Simulation summary

According to transition-state theory on PBEsol with r²SCAN+rVV10's prefactor, a single Co adatom on Ru(0001) covered by one pseudomorphic Cu layer (remark: not checked against measurements; the added element's arrangement is assumed; the prefactor is assumed, and may be tenfold off; only a scale, as the barrier is under 3 kT) has an adatom-surface atom exchange rate per path at 100 °C of 1.7e+11 s⁻¹, an adatom-surface atom exchange rate per path at 250 °C of 3.7e+11 s⁻¹ and an adatom-surface atom exchange rate per path at 400 °C of 5.7e+11 s⁻¹. According to transition-state theory on PBEsol, an isolated Cu adatom on a monolayer of Ni grown pseudomorphically on Cu(100) (remark: not checked against measurements; the added element's arrangement is assumed; the prefactor is assumed, and may be tenfold off) has an adatom-surface atom exchange rate per path at 25 °C of 20000 s⁻¹, an adatom-surface atom exchange rate per path at 100 °C of 940000 s⁻¹, an adatom-surface atom exchange rate per path at 250 °C of 7.5e+07 s⁻¹ and an adatom-surface atom exchange rate per path at 400 °C of 8.5e+08 s⁻¹. At the transition-state theory on PBEsol with r²SCAN+rVV10's prefactor level, a single Ru adatom on W(110) with Pd in a quarter of its top layer (remark: not checked against measurements; the added element's arrangement is assumed; the prefactor is assumed, and may be tenfold off) shows an adatom-surface atom exchange rate per path at 25 °C of 3.4e-16 s⁻¹, an adatom-surface atom exchange rate per path at 100 °C of 1.3e-10 s⁻¹, an adatom-surface atom exchange rate per path at 250 °C of 0.00031 s⁻¹ and an adatom-surface atom exchange rate per path at 400 °C of 1.1 s⁻¹. According to transition-state theory on PBEsol with r²SCAN+rVV10's prefactor, an individual Mo ad-atom on Mo(110) whose topmost layer has one in four atoms replaced by Zn (remark: not checked against measurements; the added element's arrangement is assumed; the prefactor is assumed, and may be tenfold off) has an adatom-surface atom exchange rate per path at 25 °C of 2.3e-06 s⁻¹, an adatom-surface atom exchange rate per path at 100 °C of 0.010 s⁻¹, an adatom-surface atom exchange rate per path at 250 °C of 150 s⁻¹ and an adatom-surface atom exchange rate per path at 400 °C of 31000 s⁻¹. According to transition-state theory on r²SCAN+rVV10, a single Mo adatom on the Ta(110) surface alloy with 25 at.% Ag in the outermost layer (remark: not checked against measurements; the added element's arrangement is assumed; the prefactor is assumed, and may be tenfold off) has an adatom-surface atom exchange rate per path at 25 °C of 15 s⁻¹, an adatom-surface atom exchange rate per path at 100 °C of 3200 s⁻¹, an adatom-surface atom exchange rate per path at 250 °C of 1.5e+06 s⁻¹ and an adatom-surface atom exchange rate per path at 400 °C of 4.6e+07 s⁻¹.